Computed values

Calculations on Nb2Ti2C3 (space group C2/m) with PBEsol yield a DOS near EF (about ±0.2 eV) of 0.380 states/eV per atom, a VRH shear modulus G of 135.3 GPa, a VRH Young's modulus of 338.1 GPa, a Poisson's ratio from the Hill-averaged bulk and shear moduli of 0.249, a longitudinal sound velocity vl (polycrystalline) of 7.956 km/s and an aggregate shear-wave velocity VS of 4.598 km/s.

With HISS, we obtain for the Sc6PAs5(010) surface (space group C2/m) (17.1 Å thick film) a DOS near EF (about ±0.2 eV) of 0.109 states/eV per atom.